DFT results

- KAlTi2O6 (space group C2/c): r2SCAN mean atomic volume 15 Å³ per atom
- D022 zirconium trialuminide (space group I4/mmm, No. 139): r2SCAN mean atomic volume 17 Å³ per atom
- CeO8PbV2 (space group I-4m2, No. 119): r2SCAN mean atomic volume 15 Å³ per atom
- Cu15Ni2Sr2 (space group R-3m, No. 166): r2SCAN mean atomic volume 14 Å³ per atom
- Au4CaY3 (space group R-3m, No. 166): r2SCAN mean atomic volume 23 Å³ per atom
- Al3GeV12 (space group Pmmm, No. 47): r2SCAN mean atomic volume 14 Å³ per atom
- Cd2F8KRh (space group P2/m, No. 10): r2SCAN mean atomic volume 15 Å³ per atom
- Cs2CeInCl6 (space group Pmmn): r2SCAN+U mean atomic volume 39 Å³ per atom